First-principles data

Al(N(CH3)2)2(Me-amd)* → Al(N(CH3)2)(Me-amd)* + N(CH3)2* on the Al/Co-terminated CoAl(110) surface, Me-amd: N,N'-dimethylacetamidinate | rev-vdW-DF2 (remark: the program warned about an electronic state; a lower path, on which other bonds change too, may exist) | d_TS(Al-N), breaking bond: 2.82 Å | imaginary frequency of the transition state (magnitude, rigid slab): 98 cm⁻¹ | q_ads(TS), net Bader charge: -0.12 e | zero-point energy contribution to the forward activation barrier: -0.09 eV
the reaction Al(N(CH3)2)2(iPr-amd)* → Al(N(CH3)2)2* + iPr-amd* on Al-terminated θ-CuAl2(001), iPr-amd: N,N'-diisopropylacetamidinate | rev-vdW-DF2 (remark: the surface itself rearranges; a much lower path may exist; DFT didn't follow the whole path) | d_TS(Al-N), breaking bond: 2.91 Å | imaginary frequency of the transition state (magnitude, rigid slab): 51 cm⁻¹ | q_ads(TS), net Bader charge: -0.82 e | zero-point energy contribution to the forward activation barrier: -0.09 eV
surface reaction Al(N(CH3)2)(ads) → Al(ads) + N(CH3)2(ads) on RuAl(100) with Al termination | rev-vdW-DF2 | d_TS(Al-N), breaking bond: 3.46 Å | imaginary frequency of the transition state (magnitude, rigid slab): 80 cm⁻¹ | q_ads(TS), net Bader charge: -0.91 e | zero-point energy contribution to the forward activation barrier: -0.06 eV
Al(N(CH3)2)(ads) → Al(ads) + N(CH3)2(ads) on Mo(111) | rev-vdW-DF2 | d_TS(Al-N), breaking bond: 2.64 Å | imaginary frequency of the transition state (magnitude, rigid slab): 126 cm⁻¹ | q_ads(TS), net Bader charge: 0.07 e | zero-point energy contribution to the forward activation barrier: -0.04 eV
Al(Me-amd)(CH3)2* → Al(CH3)2* + Me-amd* on Al/Ir-terminated IrAl(110), Me-amd: N,N'-dimethylacetamidinate | rev-vdW-DF2 | d_TS(Al-N), breaking bond: 3.52 Å | imaginary frequency of the transition state (magnitude, rigid slab): 17 cm⁻¹ | q_ads(TS), net Bader charge: 0.04 e | zero-point energy contribution to the forward activation barrier: -0.06 eV
surface reaction Al(N(CH3)2)2Br(ads) → Al(N(CH3)2)Br(ads) + N(CH3)2(ads) on γ-TiAl(110) with Al termination | rev-vdW-DF2 | d_TS(Al-N), breaking bond: 2.98 Å | imaginary frequency of the transition state (magnitude, rigid slab): 106 cm⁻¹ | q_ads(TS), net Bader charge: -1.45 e | zero-point energy contribution to the forward activation barrier: -0.05 eV
Al(Me-amd)(CH3)2* → Al(CH3)2* + Me-amd* on Al/Ni-terminated NiAl(110), Me-amd: N,N'-dimethylacetamidinate | rev-vdW-DF2 | d_TS(Al-N), breaking bond: 2.99 Å | imaginary frequency of the transition state (magnitude, rigid slab): 50 cm⁻¹ | q_ads(TS), net Bader charge: -0.20 e | zero-point energy contribution to the forward activation barrier: -0.04 eV